{"formula": "orthorhombic CaSn", "sg": "Cmcm, #63", "xc": "DFT-PBE", "E_f [eV/atom]": -0.6, "experimental value": "formation enthalpy -38 kcal/mol (298 K)"}
{"formula": "monoclinic Zn2CdHg3Te6 (0 1 0)", "sg": "Cm, #8", "case": "6.7 Å film", "xc": "DFT-HSE06", "theoretical minimum vertical band gap [eV]": 2.299}
{"formula": "tetragonal BaPbTi2O6", "sg": "I4mm, #107", "xc": "MACE-MPA-0 (machine-learned potential)", "E_f [eV/atom]": -2.9}
{"formula": "tetragonal Ba2ZrTiO6", "sg": "P4mm, #99", "case": "neutral Ba-on-Zr antisite defect (Ba_Zr), 40-atom cell", "xc": "r²SCAN+D3(BJ)-ATM", "remark": "doubtful: the moment doesn't fit the electron count, so bands are partly filled on this k-mesh", "total magnetic moment per cell [Bohr magnetons]": 1.333, "largest on-site spin moment [Bohr magnetons]": 0.145}
{"formula": "NaCuO2", "sg": "C2/m", "xc": "DFT-PBE", "E_f [eV/atom]": -1.0}
{"formula": "orthorhombic ordered Sn0.5Si0.25Ge0.25", "sg": "Imm2, #44", "xc": "DFT-PBE", "remark": "doubtful", "polycrystalline shear modulus in the Voigt-Reuss-Hill approximation [GPa]": 31.72, "polycrystalline Young's modulus (Hill) [GPa]": 77.95, "ν (Hill average)": 0.229, "Vickers hardness HV from an empirical formula [GPa]": 4.789, "longitudinal wave velocity of the polycrystalline aggregate [km/s]": 4.332, "S-wave velocity of the polycrystalline material [km/s]": 2.569}
{"formula": "rhombohedral ordered PbS0.5Se0.5", "sg": "R-3m, #166", "xc": "DFT-PBEsol", "cell volume per atom [Å³/atom]": 28}
{"formula": "monoclinic ordered Zr0.5Ti0.5O2", "sg": "P21/m, #11", "xc": "DFT-PBEsol", "total (electronic + ionic) dielectric constant": 11, "experimental value": "Zr0.5Ti0.5O2 (disordered (high-temperature form), Pbcn): static permittivity 43.8 (ceramic, at 8.2 GHz, 96% dense, quenched, cation-disordered)"}
{"formula": "InGa3P4", "sg": "P3m1", "case": "(11-20) surface, 9.9 Å film", "xc": "DFT-r2SCAN", "E_vac − E_VBM [eV]": 5.6}
{"formula": "trigonal Ag2F", "sg": "P-3m1, #164", "xc": "DFT (LDA)", "E_f [eV/atom]": -0.8, "experimental value": "formation enthalpy -211 kJ/mol, or -0.729 eV/atom (298.15 K)"}
{"formula": "Au5CuSn6", "sg": "C2/m", "xc": "PBE+D3", "electronic DOS in a window of about ±0.4 eV centered on the Fermi energy [states/eV per atom]": 0.388}
{"formula": "cubic ordered AuAl1.25Ga0.75", "sg": "P-43m, #215", "case": "neutral vacant Al site (Va_Al) (site 2 of 3), 24-atom cell, from the pure elements", "xc": "DFT-PBE", "remark": "doubtful", "defect formation energy [eV]": 1.1}